Crystal; Space group; Functional; Result
CaY2Co2Ni7; R-3m; r2SCAN; "crystal density 7.22 g/cc; E_coh 4.57 eV/atom; total DOS at the Fermi energy 0.77 per eV per atom"
monoclinic Na2NiSn2O6; No. 12; r2SCAN+U; "crystal density 5.27 g/cc; formation energy ΔE_cp relative to the most competing phases 12 meV atom⁻¹"